Calculated properties

When the reaction Sr(CH3COO)2* → Sr vacancy + Sr(CH3COO)2(g) at a top Sr atom (originally bonded to 7 F) on SrF2(111) facet (A = 1.29 nm² per surface cell) is calculated with rev-vdW-DF2//r²SCAN+rVV10 (remark: not checked against measurements), the energy required for desorption of the etch product is 5.24 eV.

When the reaction Sn(CF3COO)* + 3 F* → Sn vacancy + SnF3(CF3COO)(g) at a top Sn atom (originally bonded to 5 O and 1 F) on fluorinated rutile SnO2(110), with 9.3 F per nm² (1.29 nm² cell) is calculated with RPBE//r²SCAN+rVV10 (remark: not checked against measurements; sensitive to the slab's thickness), the energy required for desorption of the etch product is 2.24 eV.